Calculations on ScTa$_{5}$Nb$_{3}$ (Imm2, #44) with PET-OMAD-S (machine-learned potential) yield a bulk modulus of 137 GPa.